First-principles data

CoBe₃ [I4/mmm]; r2SCAN+rVV10; adhesion energy per unit area on Mg(0001) calculated with r2SCAN+rVV10: 2.79 J m⁻²; wetting ratio W_ad/2γ with Mg(0001) (r²SCAN+rVV10): 1.972
Al(001)/YF₃(111) (β-YF3 type); r2SCAN+rVV10; metal–substrate distance: 1.62 Å
cubic IrP₃(100) deposited on cubic NaCl(100); r2SCAN+rVV10; ideal work of separation: 0.259 J m⁻²; shortest interatomic distance across the interface: 3.05 Å; interface dipole: 0.143 eV
cubic CaO(100)/cubic Cu₃VS₄(100) junction; r2SCAN+rVV10 with HSE06 band edges; valence band offset of CaO with respect to Cu₃VS₄: -0.633 eV; conduction band offset of CaO with respect to Cu₃VS₄: 2.68 eV